LAK on r2SCAN geometries gives a Zn atom (bonded to 4 O; 3.42 Å from the defect) at an O vacancy (charge +2; the missing O was bonded to 2 Ga and 1 Zn; nearest metals Ga at 2.3 Å, Ga at 2.8 Å, Zn at 3.4 Å and In at 4.0 Å) in a-InGaZnO4 at a low density of 5.24 g/cm³ (remark: such values missed their lab check; a learned potential made the glass) a ⁶⁷Zn quadrupolar coupling constant C_Q of 24.7 MHz.